Calculated properties

formula; space group; method; remark; result
YNbO4; P2/c, #13; LDA; doubtful: it includes the strain energy of another functional's geometry; energy of formation -3.6 eV per atom
Sr2CN2ClBr; Cm, #8; PBEsol; -; static permittivity 8
Ti4CoPd; Cmmm, #65; PET-OMat-S (machine-learned potential); -; energy of formation -0.3 eV per atom
LaZnPO; R-3m; PET-OMat-S (machine-learned potential); -; "elastic constant C44 46.75 GPa; Poisson's ratio (Hill average) 0.270; longitudinal speed of sound in a polycrystal 5.300 km/s; transverse speed of sound in a polycrystal 2.976 km/s; elastic Debye temperature 371.6 K"
PtCl3I; C2/m, #12; LDA; -; calculated smallest direct gap 0.388 eV
TiAl2Si; I-4m2; r²SCAN; doubtful; resistivity at 300 K 34 μΩ cm
BaGe2O3; Imma, #74; HSE06; -; calculated band gap 2.1 eV
CdZnSSe; Pmn21, #31; MACE-MPA-0 (machine-learned potential); -; volume 25 Å³ per atom